First-principles data

Ru$_{2}$CuAl$_{3}$ in Cmmm / DFT-r2SCAN / average volume per atom 13 Å3/atom
Au$_{7}$Ag$_{2}$ in P-31m, Zn$_{\mathrm{Au}}$ (next to 6 Ag and 6 Au), 1 in every 21 substituted / DFT-PBEsol (remark: doubtful) / DOS within ~0.4 eV of E$_{F}$ 0.292 states/eV per atom
Ca$_{3}$TaN$_{3}$ in Cmcm, (001)-oriented surface, thickness t = 12.7 Å / HISS / calculated E$_{g}$ 0.7 eV
Pb3SeTe2 in Immm, Cl substituting for Te, 25% Cl / DFT-PBEsol / calculated energy gap between occupied and unoccupied states 0.000 eV / calculated widest band gap in the vicinity of the Fermi level 0.269 eV